First-principles data

rev-vdW-DF2 gives AlF* → Al* + F* on IrAl(110) (Al/Ir termination) an Al–F distance in the transition state, breaking bond of 3.09 Å, an imaginary frequency of the transition state (magnitude, rigid slab) of 26 cm^-1, a Bader charge on the adsorbate in the transition state (net) of 0.26 e and a ZPE difference between transition state and initial state of -0.03 eV.